Crystal	Case	Functional	Remark	Result
gas-phase protonolysis RuOF$_{4}$ + CH$_{3}$CH(CH$_{3}$)OH → RuO(CH$_{3}$CH(CH$_{3}$)O)F$_{3}$ + HF	-	PW6B95-D3(BJ)//ωB97X-D3(BJ)	the same calculation in ωB97M-V missed its lab check on activation energies	Δ‡H at 298 K (singlet PES, referenced to separated reactants) -14.6 kJ/mol
a-Ga-Zn-O (cation ratio Ga:Zn = 1:1)	Zn atom (bonded to 4 O; 3.15 Å from the defect) at an O vacancy holding one H (charge +1; as H on metal; the missing O was bonded to 2 Ga and 2 Zn; nearest metals Ga at 1.8 Å, Ga at 2.1 Å, Zn at 2.4 Å, Zn at 2.4 Å and Zn at 3.5 Å)	HSE06 on r²SCAN geometries	such values missed their lab check; a learned potential made the glass	QCC C_Q for Zn-67 22.5 MHz